Simulation summary

Crystal  Space group  Theory  Volume [Å³ per atom]
CaPd2Al  R-3m  DFT-r2SCAN  20
InZn$_{3}$Pd$_{4}$Sr$_{2}$  P$\bar{4}$m2, No. 115  DFT-r2SCAN  20
MgTa4Pt5  P4/mmm  DFT-r2SCAN  16
Cs3CeAc3Se8  R-3m  r2SCAN+rVV10  40
AlCaLiSi$_{2}$  I$\bar{4}$m2, No. 119  DFT-r2SCAN  19
Y$_{6}$AsP$_{2}$Se$_{3}$  C2/m, No. 12  DFT-r2SCAN  24
YCu6In6  Immm  DFT-r2SCAN  17
BiLa$_{6}$As$_{2}$P$_{3}$  C2/m, No. 12  r2SCAN+rVV10  30
PaSe2BrCl  P-1  r2SCAN+rVV10  30
FrAgN$_{2}$O$_{6}$  C2/m, No. 12  DFT-r2SCAN  16
BaAlBrCl4  C2/m  r2SCAN+rVV10  35
RhNa$_{2}$KF$_{8}$  P2/m, No. 10  DFT-r2SCAN  15